[HSE06] (1 1 0)-oriented intermetallic MoCo3Al2 surface (P4/mmm), t_film = 7.7 Å: calculated band gap = 0.0 eV
[HSE06] (1 0 0)-oriented Ra2TeF2 surface (I4/mmm), t_film = 8.9 Å: calculated band gap = 1.1 eV